Simulation summary

Calculations on InGa3P3As (space group R3m) with r2SCAN0 yield a calculated bandgap energy of 2.08 eV.
With SCAN, we obtain for Cd$_2$Al$_2$Se$_3$Te$_2$ (space group P$\bar{3}$m1) (lattice fixed to that of Mg$_2$Al$_2$Se$_3$Te$_2$) a calculated direct gap E$_g$,dir of 1.308 eV.
With HSE06 hybrid DFT, we obtain for LuBiV$_2$O$_8$ (lutetium bismuth vanadium oxide) (space group I$\bar{4}$) a calculated direct gap E$_g$,dir of 3.840 eV, an isotropic shear modulus μ (Hill approximation) of 58.93 GPa, a VRH-averaged elastic modulus E of 156.3 GPa, a stiffness matrix element C11 of 245.0 GPa, a stiffness matrix element C12 of 127.2 GPa and a stiffness matrix element C13 of 103.5 GPa.
With GGA-PBEsol, we obtain for LuRu$_2$RhB$_2$ (lutetium ruthenium rhodium boride) (space group Cmmm) a B$_0$ of 243 GPa.
With PET-MAD-S 1.6 (machine-learned potential), we obtain for K2AgRhF6 (space group Fm-3m) an E$_{form}$ of -2.24 eV per atom.
Calculations on the Zr-Co-Zn compound ZrCoZn (space group Cmcm) (uniaxially strained by +0.8% along [001]) with DFT-LDA yield a volume per atom of 14.5 Å³/atom.
Calculations on CaScCu2Ga2 (space group P-3m1) with GGA-PBEsol yield a mean density of states in a window of roughly ±0.2 eV centred on E$_F$ of 0.450 states/eV per atom, an isotropic shear modulus μ (Hill approximation) of 47.12 GPa, a VRH-averaged elastic modulus E of 116.0 GPa, a stiffness matrix element C11 of 183.5 GPa, a stiffness matrix element C12 of 54.77 GPa and a stiffness matrix element C13 of 25.68 GPa.
Calculations on InS (space group R-3m) (-3% biaxial strain in the (0001) plane, other dimensions held) with PET-OMAD-S+D3(BJ) (machine-learned potential) yield a strain energy per atom of 16.63 meV atom⁻¹ and a mean in-plane normal stress in the tension-positive convention of -3.926 GPa.
Calculations on Ba$_2$LuAsO$_6$ (space group Fm$\bar{3}$m) with HSE06 hybrid DFT (remark: doubtful: it includes the strain energy of another functional's geometry) yield an E$_{form}$ of -2.66 eV per atom.
Calculations on alpha-cristobalite SiO2 (space group P41212) with r2SCAN meta-GGA yield a unit-cell edge length a of 4.984 angstrom, a lattice constant c of 6.926 angstrom, a D$_{calc}$ of 2.319 g/cc and a mean NN distance of 1.612 angstrom. As measured, it has a = 4.97, c = 6.93 Å (low cristobalite) and a density of 2.26 g/cm³ (cristobalite, X-ray density, phase in fly ash sintered at 1200 C, X-ray diffraction).
With GGA-PBEsol, we obtain for MnHgSeTe (space group Cm) a θ$_D$ from the mean sound velocity of 144.9 K.
With PET-MAD-S 1.6 (machine-learned potential), we obtain for SrGaPO (space group P3m1) a frequency of the lowest Γ-point optical mode (negative values denote imaginary frequencies) of 109.1 cm^-1, an isotropic average of the lattice thermal conductivity tensor at 300 K of 9.858 W/(m K), a lattice thermal conductivity κ$_⊥$ (normal to c) at 300 K of 10.55 W/(m K), a phonon thermal conductivity along the c-axis at 300 K of 8.465 W/(m K) and a κ$_l$,avg (300 K, no isotope scattering) of 9.969 W/(m K).
Calculations on the Ni-Cu-Pt compound NiCu$_2$Pt (space group P4/mmm) with PET-OMAD-S (machine-learned potential) yield a B$_0$ of 193 GPa.
Calculations on ordered Hf$_{0.5}$Zr$_{0.5}$Ni$_2$B$_2$ (space group Cmmm) with HSE06 hybrid DFT (remark: without LO-TO splitting) yield a maximum zone-center phonon frequency (no LO-TO splitting) of 699 cm^-1.
With DFT-LDA, we obtain for Mg5ZnS2Te4 (space group P3m1) a calculated direct gap E$_g$,dir of 1.455 eV.
With GGA-PBEsol, we obtain for ordered MgSe$_{0.4}$Te$_{0.6}$ (space group I$\bar{4}$m2) a B$_0$ of 40 GPa.